Relaxed structures from a DFT study of N on O's site near the interface of amorphous Al2O3 on amorphous InGaZnO4

They can include metastable forms and reference structures, such as a clean host or a free molecule. Learned potentials proposed many of the starting structures, and made any amorphous part.

A periodic cell (Al52Ga20In20NO157Zn20, charge +5), relaxed in r2SCAN:
270
Lattice="11 0 0 0 11 0 0 0 25.6374" pbc="T T T"
Al 0.663 1.163 0.042
O 7.624 9.658 0.172
O 0.236 10.199 0.166
Ga 8.361 3.981 0.491
O 5.878 7.308 0.517
In 2.751 4.037 0.561
Zn 3.786 0.587 0.679
Zn 7.085 0.412 0.78
O 1.638 7.732 0.944
In 3.84 7.701 0.995
Ga 5.823 5.448 1.084
In 9.412 9.229 1.092
O 5.983 3.369 1.176
O 3.973 5.548 1.256
O 9.038 5.469 1.354
In 10.965 6.412 1.44
O 3.393 9.871 1.531
O 9.215 2.784 1.635
Zn 1.492 9.614 1.557
O 3.391 2.276 1.688
O 0.585 1.269 1.835
Zn 0.06 3.191 1.85
O 1.135 4.748 2.065
O 5.738 0.415 2.287
O 8.795 10.836 2.383
Ga 5.604 2.248 2.538
O 9.623 7.776 2.67
O 6.418 5.721 2.89
Ga 10.417 0.477 3.008
O 4.367 7.828 3.062
Zn 8.459 5.997 3.154
O 0.452 9.872 3.346
Ga 2.822 2.145 3.439
Zn 8.754 2.974 3.513
In 4.262 10.008 3.477
O 0.987 6.875 3.633
O 7.05 2.203 3.759
O 4.544 2.875 3.95
Zn 5.012 4.864 3.99
Ga 1.394 5.027 3.957
In 7.386 0.069 4.118
O 1.438 3.124 4.084
Zn 2.868 7.256 4.14
Ga 10.743 8.227 4.061
O 2.958 0.523 4.237
O 9.402 4.571 4.34
In 6.068 7.488 4.322
O 10.026 1.543 4.455
O 6.018 9.558 4.475
O 3.204 5.325 4.582
O 7.957 6.969 5.027
Zn 1.583 10.352 4.959
O 2.906 8.943 5.059
O 8.744 10.094 5.431
Ga 5.763 2.566 5.466
Zn 0.055 3.086 5.524
O 6.203 4.381 5.537
O 0.882 5.012 5.866
O 10.694 8.276 5.874
O 6.705 1.085 5.971
In 8.296 5.041 6.017
O 5.066 6.947 6.115
In 9.714 0.622 6.423
In 2.808 4.219 6.452
O 4.193 2.508 6.599
In 8.646 8.327 6.641
O 0.757 10.84 6.652
Zn 0.269 6.586 6.758
Zn 2.778 1.049 6.943
In 3.805 8.381 6.87
O 1.504 2.596 6.986
O 9.712 2.713 6.992
O 4.17 10.523 7.225
Zn 5.675 5.505 7.329
O 9.389 6.384 7.41
O 1.728 7.72 7.585
In 6.351 10.923 7.625
Ga 0.714 9.309 7.723
O 7.401 4.473 7.831
O 7.026 8.938 7.858
O 8.445 0.477 8.141
O 4.03 4.627 8.134
In 8.06 2.591 8.509
Ga 4.43 2.746 8.53
In 0.199 3.033 8.605
O 10.074 9.115 8.647
O 6.061 1.875 8.684
Zn 8.487 5.584 9.039
O 4.144 8.427 8.963
O 3.245 1.282 9.066
Ga 3.803 10.34 9.092
O 5.927 6.206 9.25
O 1.893 9.871 9.157
O 9.462 3.885 9.593
Zn 2.244 7.82 9.578
O 10.832 1.274 9.687
In 6.21 8.232 9.652
O 1.641 3.826 9.855
O 5.518 10.466 9.946
Zn 1.534 0.543 9.998
In 9.307 10.941 10.014
Ga 4.585 5.3 10.097
Ga 9.933 7.951 10.142
O 8.287 7.08 10.283
O 4.525 3.421 10.379
O 0.505 7.078 10.399
Zn 6.094 1.385 10.639
O 8.042 1.568 10.605
O 3.132 6.405 10.662
Ga 2.828 2.91 11.025
In 1.24 5.342 11.296
O 9.707 9.364 11.392
O 2.147 1.321 11.648
In 9.299 2.97 11.551
O 3.111 9.204 11.595
Zn 7.416 6.159 11.94
O 5.318 5.895 11.956
Ga 4.119 7.433 11.957
O 5.686 8.524 11.975
Zn 4.766 10.322 11.983
O 5.138 1.171 12.306
O 10.837 4.16 12.286
O 2.641 4.142 12.383
O 7.955 4.375 12.394
O 10.107 1.242 12.711
Ga 0.936 1.212 12.992
Ga 1.91 8.898 12.951
Zn 4.261 4.672 13.088
Ga 9.606 8.703 13.147
O 8.087 7.599 13.242
O 3.068 7.484 13.5
O 0.35 7.928 13.452
Ga 6.527 8.471 13.726
O 1.38 10.528 13.732
Ga 5.831 1.82 13.845
O 7.657 2.101 14.031
Al 0.12 3.934 13.995
O 5.611 3.683 14.069
Al 7.857 3.91 14.078
O 6.351 10.225 14.134
O 0.984 2.422 14.358
O 1.115 5.285 14.463
O 9.424 9.753 14.625
In 9.269 0.886 14.675
O 9.528 3.877 14.807
Al 0.578 6.887 14.943
O 7.276 5.288 15.142
O 5.497 7.664 15.093
O 3.938 5.544 15.175
Al 3.618 7.392 15.216
Al 5.535 4.855 15.436
O 3.151 9.322 15.408
Al 1.7 10.357 15.453
O 5.269 1.244 15.586
O 10.01 7.153 15.727
Al 6.328 10.813 15.752
Al 2.287 4.866 15.924
O 2.931 3.152 15.973
O 1.979 6.955 16.039
Al 8.41 6.377 16.13
Al 1.254 2.261 16.201
Al 9.584 8.895 16.247
O 7.976 0.066 16.319
O 10.367 1.709 16.323
O 0.406 9.544 16.347
O 2.126 0.716 16.439
O 7.845 8.087 16.484
Al 4.38 2.439 16.626
Al 9.767 3.467 16.649
O 0.579 3.974 16.572
O 5.539 3.787 16.861
Al 6.03 7.782 16.864
O 8.012 2.804 17.012
Al 3.821 9.412 16.998
O 5.581 9.758 17.048
O 8.868 5.049 17.236
O 4.074 7.652 17.172
O 6.531 6.117 17.424
Al 7.148 4.266 17.525
Al 8.087 1.212 17.631
O 2.479 5.096 17.738
Al 2.593 6.822 17.979
Al 0.949 9.466 18.052
O 2.741 10.032 18.178
O 4.138 1.699 18.252
O 1.37 2.244 18.273
O 9.962 8.94 18.287
Al 1.044 4.198 18.425
O 6.648 0.671 18.501
Al 2.526 0.863 18.505
O 1.233 7.831 18.546
O 10.155 3.349 18.588
Al 6.2 9.951 18.839
O 9.235 0.869 18.877
O 0.015 5.627 18.877
O 5.986 8.152 18.904
Al 10.787 1.77 19.057
Al 7.092 6.483 19.108
Al 10.538 7.303 19.138
O 0.466 10.837 19.117
Al 9.357 4.903 19.175
O 7.363 4.515 19.311
O 8.784 6.735 19.267
Al 9.674 10.283 19.436
Al 5.35 1.352 19.492
O 3.443 6.625 19.648
O 7.823 9.693 19.86
O 5.058 10.628 20.04
O 1.788 4.121 20.238
Al 4.854 7.485 20.226
O 2.658 0.645 20.344
O 5.975 6.182 20.436
O 6.143 2.5 20.616
O 0.293 1.765 20.785
Al 2.93 5.36 20.782
Al 6.172 4.468 20.85
O 9.703 4.692 20.925
O 10.793 7.448 20.923
Al 0.929 0.029 20.974
O 1.917 9.416 21.036
N 7.725 9.182 21.111
Al 3.581 10.212 21.061
O 10.009 10.457 21.168
O 6.893 8.39 21.36
Al 1.3 2.977 21.504
O 4.335 4.41 21.475
Al 0.012 5.716 21.631
O 4.296 8.512 21.557
Al 1.239 8.015 21.766
O 1.817 6.302 21.853
Al 6.977 1.985 22.111
O 7.272 4.744 22.324
Al 8.711 10.337 22.335
O 8.613 2.475 22.501
Al 9.028 4.324 22.508
O 7.141 0.24 22.633
O 2.656 2.455 22.588
O 0.444 4.051 22.623
O 4.013 10.993 22.709
O 1.101 0.037 22.807
Al 4.146 3.387 22.937
O 9.908 6.013 23.075
O 5.717 2.534 23.178
Al 2.566 0.834 23.346
O 5.211 6.426 23.262
Al 4.479 7.959 23.288
O 0.75 8.365 23.487
O 9.436 9.371 23.56
Al 5.542 10.91 23.643
Al 6.737 5.824 23.664
Al 9.498 7.524 23.911
O 5.62 9.184 23.987
Al 0.07 10.102 23.982
O 7.74 7.264 24.067
Al 9.051 2.108 24.2
O 10.302 0.958 24.436
O 9.496 3.851 24.439
Al 0.273 4.297 24.354
O 3.206 7.884 24.488
O 4.158 3.577 24.688
Al 1.536 7.403 24.799
O 2.29 0.767 25.047
O 1.158 5.665 24.983
O 5.37 0.87 25.135
Al 5.833 2.767 25.051
O 6.839 4.767 25.122
Al 6.753 8.352 25.081
O 7.617 2.092 25.21
O 0.9 3.036 25.464
O 10.169 7.651 25.52

A periodic cell (Al52Ga20In20NO157Zn20, charge +4, net moment 1 μB), relaxed in r2SCAN:
270
Lattice="11 0 0 0 11 0 0 0 25.6374" pbc="T T T"
Al 0.638 1.155 0.015
O 0.188 10.215 0.105
O 7.586 9.621 0.228
Ga 8.347 3.947 0.46
O 5.826 7.279 0.53
Zn 3.782 0.573 0.644
In 2.737 3.991 0.556
Zn 7.043 0.395 0.734
O 1.598 7.747 0.95
In 3.783 7.673 0.963
Ga 5.787 5.42 1.081
In 9.408 9.228 1.078
O 5.962 3.343 1.169
O 9.023 5.445 1.323
O 3.934 5.518 1.255
In 10.948 6.382 1.398
Zn 1.464 9.644 1.497
O 3.372 9.866 1.508
O 9.188 2.767 1.635
O 3.387 2.248 1.693
O 0.572 1.26 1.818
Zn 0.029 3.182 1.815
O 1.115 4.722 2.073
O 5.733 0.395 2.283
O 8.802 10.814 2.402
Ga 5.593 2.226 2.532
O 9.622 7.75 2.644
O 6.404 5.697 2.883
Ga 10.417 0.47 3.008
O 4.348 7.815 3.038
Zn 8.451 5.98 3.126
O 0.453 9.863 3.332
Ga 2.82 2.124 3.441
In 4.251 9.991 3.446
Zn 8.745 2.96 3.512
O 0.991 6.857 3.632
O 7.04 2.187 3.76
O 4.541 2.858 3.951
Zn 5.007 4.843 3.992
Ga 1.39 5.012 3.952
Ga 10.747 8.208 4.029
In 7.376 0.049 4.104
O 1.463 3.115 4.117
Zn 2.862 7.247 4.128
O 2.957 0.503 4.24
O 9.387 4.566 4.329
In 6.051 7.472 4.299
O 10.035 1.541 4.458
O 6.005 9.54 4.459
O 3.203 5.318 4.582
O 7.943 6.964 5.01
Zn 1.577 10.327 4.951
O 2.908 8.929 5.057
O 8.73 10.097 5.44
Ga 5.767 2.55 5.461
Zn 0.06 3.074 5.531
O 6.201 4.367 5.54
O 10.685 8.267 5.843
O 0.877 5.004 5.869
O 6.706 1.069 5.97
In 8.289 5.044 6.007
O 5.073 6.941 6.113
In 9.712 0.618 6.426
In 2.809 4.207 6.443
O 4.197 2.498 6.598
In 8.641 8.32 6.619
O 0.757 10.833 6.646
Zn 0.272 6.595 6.737
Zn 2.785 1.042 6.94
In 3.816 8.381 6.863
O 1.51 2.589 7
O 9.718 2.709 6.998
O 4.175 10.52 7.227
Zn 5.672 5.501 7.334
O 9.389 6.387 7.398
O 1.728 7.728 7.581
In 6.361 10.923 7.635
Ga 0.723 9.319 7.737
O 7.409 4.479 7.832
O 7.032 8.935 7.854
O 4.028 4.623 8.128
O 8.45 0.48 8.152
In 8.07 2.598 8.517
Ga 4.435 2.75 8.529
In 0.209 3.04 8.615
O 10.083 9.12 8.648
O 6.07 1.884 8.689
Zn 8.502 5.59 9.036
O 4.153 8.426 8.959
O 3.259 1.28 9.067
Ga 3.814 10.338 9.096
O 1.903 9.874 9.166
O 5.928 6.206 9.254
O 9.473 3.89 9.602
Zn 2.255 7.817 9.573
O 10.85 1.268 9.671
In 6.221 8.232 9.652
O 1.65 3.832 9.869
O 5.535 10.47 9.94
Zn 1.554 0.552 10.006
In 9.32 10.953 10.026
Ga 4.601 5.305 10.126
Ga 9.943 7.96 10.144
O 8.296 7.088 10.278
O 4.537 3.425 10.379
O 0.513 7.077 10.391
Zn 6.103 1.401 10.646
O 8.055 1.581 10.611
O 3.145 6.421 10.676
Ga 2.843 2.923 11.038
In 1.254 5.354 11.311
O 9.723 9.373 11.392
In 9.307 2.98 11.575
O 3.134 9.221 11.59
O 2.162 1.333 11.653
O 5.329 5.906 11.966
Zn 7.432 6.183 11.954
Ga 4.139 7.45 11.971
O 5.708 8.54 11.985
Zn 4.788 10.336 11.995
O 5.159 1.183 12.318
O 10.85 4.175 12.294
O 2.672 4.164 12.384
O 7.964 4.397 12.392
O 10.13 1.241 12.711
Ga 0.957 1.222 13.009
Ga 1.938 8.924 12.954
Zn 4.273 4.694 13.135
O 8.104 7.629 13.237
Ga 9.63 8.723 13.157
O 0.378 7.952 13.444
O 3.102 7.529 13.52
Ga 6.552 8.503 13.746
O 1.442 10.548 13.75
Ga 5.856 1.82 13.869
O 7.683 2.118 14.002
Al 0.137 3.962 14.01
O 5.644 3.697 14.089
Al 7.858 3.93 14.08
O 6.368 10.255 14.16
O 1.016 2.454 14.346
O 1.141 5.321 14.444
O 9.451 9.773 14.63
In 9.279 0.904 14.69
O 9.536 3.897 14.796
Al 0.61 6.918 14.946
O 7.293 5.321 15.135
O 5.529 7.682 15.102
O 3.965 5.573 15.166
Al 3.657 7.434 15.244
Al 5.561 4.889 15.455
O 3.22 9.342 15.461
Al 1.763 10.365 15.476
O 5.291 1.261 15.607
O 10.038 7.167 15.72
Al 6.339 10.814 15.802
Al 2.305 4.893 15.922
O 2.955 3.183 15.954
O 2.015 6.976 16.039
Al 8.43 6.4 16.133
Al 1.275 2.287 16.195
O 7.996 0.107 16.317
O 10.403 1.74 16.298
Al 9.622 8.913 16.258
O 0.449 9.546 16.328
O 2.142 0.744 16.442
O 0.597 4.005 16.543
O 7.888 8.116 16.464
Al 4.388 2.462 16.635
Al 9.782 3.482 16.643
O 5.552 3.819 16.877
Al 6.087 7.854 16.867
O 8.021 2.822 16.992
Al 3.894 9.43 17.067
O 5.65 9.731 17.077
O 8.879 5.061 17.22
O 4.116 7.661 17.224
O 6.558 6.173 17.423
Al 7.17 4.285 17.533
Al 8.069 1.239 17.647
O 2.494 5.115 17.733
Al 2.597 6.842 17.988
Al 0.95 9.493 18.049
O 4.107 1.721 18.244
O 2.756 10.044 18.188
O 1.386 2.291 18.258
O 9.973 8.967 18.257
Al 1.054 4.214 18.417
O 6.629 0.71 18.501
Al 2.493 0.867 18.514
O 1.23 7.852 18.525
O 10.168 3.362 18.565
O 9.261 0.894 18.839
O 0.019 5.639 18.838
Al 10.803 1.771 19.033
Al 7.095 6.51 19.118
Al 10.544 7.314 19.117
O 6.083 8.209 19.054
Al 6.411 9.998 19.134
O 0.506 10.903 19.057
Al 9.368 4.91 19.165
O 8.796 6.735 19.238
O 7.391 4.521 19.309
Al 9.582 10.279 19.434
Al 5.31 1.363 19.472
O 3.39 6.653 19.668
O 7.909 9.951 20.109
O 5.053 10.675 20.084
O 1.771 4.149 20.247
Al 4.824 7.49 20.211
O 5.887 6.124 20.345
O 2.65 0.662 20.353
O 6.097 2.524 20.595
O 0.28 1.778 20.771
Al 6.143 4.451 20.838
Al 2.908 5.383 20.813
O 9.708 4.691 20.915
O 10.807 7.417 20.891
Al 0.903 0.022 20.953
O 1.924 9.418 21.027
Al 3.574 10.224 21.061
O 10.12 10.366 21.129
Al 1.289 2.98 21.497
O 4.305 4.422 21.5
N 7.971 8.228 21.542
Al 0.009 5.718 21.64
O 4.307 8.513 21.558
O 6.883 7.915 21.763
Al 1.208 8.034 21.754
O 1.811 6.325 21.894
Al 8.538 10.114 21.927
Al 6.932 1.915 22.06
O 7.237 4.805 22.305
O 7.067 0.17 22.536
O 8.541 2.497 22.454
Al 8.975 4.347 22.477
O 2.639 2.447 22.586
O 0.458 4.07 22.626
O 3.983 10.972 22.726
O 1.075 0.052 22.794
Al 4.13 3.366 22.93
O 9.864 6.032 23.051
O 5.71 2.524 23.156
Al 2.54 0.823 23.339
O 5.179 6.435 23.324
Al 4.421 7.96 23.297
O 0.622 8.384 23.445
O 9.296 9.421 23.44
Al 5.541 10.874 23.604
Al 6.711 5.819 23.694
Al 9.49 7.582 23.867
Al 10.902 10.187 23.88
O 5.58 9.159 24.023
Al 9.008 2.089 24.123
O 7.741 7.224 24.159
Al 0.235 4.306 24.345
O 10.29 0.993 24.41
O 9.465 3.837 24.402
O 3.108 7.898 24.462
O 4.146 3.551 24.685
Al 1.411 7.46 24.791
O 2.279 0.795 25.046
Al 5.828 2.755 25.027
O 1.065 5.699 25.002
O 5.373 0.847 25.11
O 6.804 4.727 25.118
Al 6.721 8.328 25.109
O 7.609 2.082 25.192
O 0.875 3.049 25.462
O 10.186 7.679 25.484

A periodic cell (Al52Ga20In20NO157Zn20, charge +5), relaxed in HSE06:
270
Lattice="11 0 0 0 11 0 0 0 25.6374" pbc="T T T"
Al 0.645 1.159 0.024
O 7.615 9.64 0.177
O 0.214 10.199 0.156
Ga 8.352 3.993 0.475
O 5.858 7.307 0.491
In 2.743 4.025 0.551
Zn 7.018 0.387 0.723
Zn 3.775 0.598 0.675
O 1.632 7.726 0.917
In 3.829 7.698 0.972
Ga 5.799 5.45 1.071
In 9.397 9.219 1.094
O 5.959 3.367 1.162
O 3.952 5.551 1.215
O 9.053 5.462 1.339
In 10.97 6.404 1.409
Zn 1.489 9.61 1.527
O 3.39 9.855 1.499
O 9.184 2.794 1.622
O 3.342 2.288 1.672
O 0.553 1.271 1.813
Zn 0.035 3.189 1.796
O 1.115 4.736 2.065
O 5.686 0.427 2.217
O 8.82 10.788 2.423
Ga 5.64 2.239 2.53
O 9.652 7.757 2.649
O 6.401 5.723 2.874
Ga 10.434 0.457 3.013
O 4.366 7.827 3.036
Zn 8.456 5.985 3.134
O 0.476 9.862 3.341
Ga 2.835 2.136 3.429
In 4.271 10.004 3.429
Zn 8.766 2.943 3.514
O 1.022 6.864 3.622
O 7.067 2.146 3.747
O 4.565 2.848 3.932
Ga 1.416 5.018 3.948
Zn 5.024 4.84 3.995
Ga 10.777 8.207 4.03
In 7.416 0.052 4.134
O 1.486 3.126 4.12
Zn 2.891 7.249 4.139
O 2.966 0.497 4.181
O 9.357 4.561 4.342
In 6.054 7.492 4.301
O 6.041 9.554 4.377
O 10.052 1.526 4.462
O 3.22 5.314 4.588
O 7.929 6.972 5.013
Zn 1.613 10.329 4.956
O 2.944 8.934 5.062
Ga 5.745 2.542 5.472
Zn 0.072 3.086 5.537
O 6.2 4.35 5.538
O 8.731 10.114 5.485
O 10.674 8.265 5.832
O 0.894 5.016 5.857
O 6.68 1.063 5.967
In 8.269 5.06 6.001
O 5.084 6.966 6.11
In 9.745 0.615 6.442
In 2.804 4.202 6.443
O 4.187 2.497 6.602
In 8.643 8.317 6.608
Zn 0.272 6.603 6.729
O 0.779 10.825 6.655
In 3.818 8.386 6.87
Zn 2.784 1.051 6.989
O 1.51 2.605 7.015
O 9.739 2.683 7.012
O 4.202 10.512 7.235
Zn 5.662 5.5 7.332
O 9.381 6.396 7.381
O 1.726 7.745 7.581
In 6.38 10.926 7.634
O 7.423 4.473 7.817
Ga 0.739 9.333 7.77
O 7.058 8.947 7.865
O 4.025 4.615 8.113
O 8.457 0.492 8.151
In 8.074 2.596 8.507
Ga 4.44 2.751 8.538
In 0.205 3.006 8.626
O 6.077 1.887 8.697
O 10.105 9.135 8.682
Zn 8.523 5.582 9.018
O 4.161 8.42 8.954
O 3.27 1.272 9.066
Ga 3.836 10.331 9.091
O 1.933 9.872 9.184
O 5.921 6.204 9.253
O 9.469 3.865 9.6
Zn 2.252 7.808 9.57
In 6.215 8.221 9.627
O 10.873 1.234 9.672
O 1.619 3.828 9.877
O 5.541 10.449 9.947
Zn 1.581 0.543 10.036
In 9.33 10.946 10.011
Ga 4.591 5.312 10.125
Ga 9.936 7.963 10.162
O 8.305 7.068 10.279
O 4.502 3.44 10.375
O 0.502 7.078 10.411
Zn 6.135 1.358 10.642
O 8.081 1.566 10.615
O 3.136 6.419 10.67
Ga 2.819 2.945 11.045
In 1.227 5.35 11.296
O 9.693 9.372 11.406
In 9.298 2.987 11.572
O 3.128 9.214 11.642
O 2.152 1.357 11.676
Zn 7.427 6.166 11.947
O 5.311 5.9 11.96
Ga 4.12 7.447 11.965
O 5.699 8.512 11.984
Zn 4.799 10.318 12.012
O 5.182 1.169 12.312
O 10.833 4.179 12.305
O 2.635 4.185 12.384
O 7.963 4.38 12.418
O 10.12 1.28 12.751
Ga 0.947 1.229 13.022
Ga 1.933 8.907 12.997
Zn 4.244 4.71 13.125
Ga 9.611 8.715 13.165
O 8.093 7.612 13.253
O 3.082 7.481 13.519
O 0.36 7.95 13.482
Ga 6.529 8.465 13.739
O 1.39 10.544 13.755
Ga 5.833 1.846 13.855
Al 0.125 3.945 14.011
O 7.656 2.116 14.054
O 5.595 3.696 14.085
Al 7.873 3.917 14.1
O 6.335 10.213 14.148
O 1.003 2.446 14.377
O 1.111 5.296 14.491
O 9.425 9.767 14.642
In 9.262 0.898 14.689
O 9.536 3.888 14.824
Al 0.579 6.898 14.964
O 5.5 7.66 15.107
O 7.279 5.282 15.165
O 3.94 5.543 15.195
Al 3.622 7.386 15.235
O 3.145 9.324 15.416
Al 5.538 4.855 15.458
Al 1.698 10.363 15.476
O 5.262 1.252 15.585
O 10.005 7.155 15.74
Al 6.314 10.82 15.755
Al 2.281 4.868 15.944
O 2.932 3.16 15.996
O 1.982 6.96 16.055
Al 1.254 2.271 16.217
Al 8.404 6.381 16.154
O 7.958 0.085 16.316
O 10.368 1.716 16.32
Al 9.586 8.893 16.253
O 0.406 9.542 16.357
O 2.122 0.723 16.454
O 7.846 8.092 16.494
Al 4.38 2.442 16.636
O 0.579 3.978 16.589
Al 9.771 3.467 16.661
O 5.544 3.785 16.878
Al 6.031 7.786 16.872
O 8.018 2.808 17.025
Al 3.817 9.407 17.002
O 5.573 9.762 17.051
O 8.872 5.049 17.248
O 4.072 7.652 17.18
O 6.54 6.121 17.424
Al 7.155 4.269 17.53
Al 8.078 1.215 17.635
O 2.468 5.102 17.751
Al 2.586 6.825 17.986
Al 0.944 9.46 18.058
O 2.733 10.027 18.175
O 4.135 1.694 18.255
O 1.366 2.243 18.277
O 9.961 8.941 18.291
Al 1.036 4.199 18.436
O 6.647 0.667 18.511
Al 2.519 0.859 18.5
O 10.157 3.352 18.597
O 1.225 7.828 18.552
Al 6.186 9.952 18.838
O 9.238 0.866 18.865
O 0.012 5.626 18.895
O 5.98 8.153 18.901
Al 10.786 1.77 19.056
Al 7.092 6.475 19.11
Al 10.533 7.302 19.144
O 0.463 10.835 19.116
Al 9.354 4.905 19.179
O 7.361 4.52 19.313
O 8.782 6.735 19.262
Al 9.68 10.287 19.432
Al 5.345 1.35 19.493
O 3.437 6.627 19.65
O 7.818 9.686 19.864
O 5.048 10.63 20.035
O 1.786 4.118 20.238
Al 4.85 7.482 20.222
O 2.649 0.636 20.337
O 5.966 6.178 20.425
O 6.133 2.504 20.612
O 0.293 1.762 20.781
Al 2.919 5.362 20.779
Al 6.16 4.47 20.853
O 9.689 4.697 20.927
O 10.779 7.449 20.926
Al 0.925 0.028 20.971
O 1.906 9.414 21.036
N 7.725 9.203 21.088
Al 3.568 10.206 21.052
O 9.999 10.466 21.16
O 6.924 8.392 21.346
Al 1.294 2.977 21.499
O 4.322 4.414 21.475
O 4.292 8.514 21.544
Al 0.002 5.716 21.626
O 1.803 6.303 21.843
Al 1.225 8.013 21.762
Al 6.968 1.997 22.109
O 7.261 4.743 22.324
Al 8.706 10.35 22.328
O 8.604 2.48 22.494
Al 9.017 4.327 22.506
O 7.133 0.251 22.62
O 2.647 2.45 22.58
O 0.437 4.052 22.612
O 3.997 10.989 22.696
O 1.087 0.031 22.803
Al 4.134 3.383 22.928
O 9.904 6.009 23.075
O 5.703 2.538 23.165
O 5.216 6.438 23.249
Al 2.552 0.829 23.337
Al 4.478 7.964 23.274
O 0.734 8.36 23.482
O 9.425 9.373 23.544
Al 5.529 10.913 23.613
Al 6.731 5.827 23.663
Al 9.496 7.526 23.905
O 5.618 9.19 23.971
Al 0.056 10.097 23.977
O 7.738 7.262 24.059
Al 9.035 2.11 24.192
Al 0.257 4.302 24.337
O 10.283 0.959 24.424
O 9.483 3.851 24.426
O 3.2 7.877 24.464
O 4.146 3.575 24.675
Al 1.535 7.395 24.779
O 2.272 0.766 25.035
Al 5.819 2.766 25.038
O 1.136 5.665 24.975
O 5.35 0.87 25.099
O 6.83 4.775 25.124
Al 6.743 8.347 25.063
O 7.596 2.093 25.188
O 0.885 3.041 25.445
O 10.15 7.659 25.515
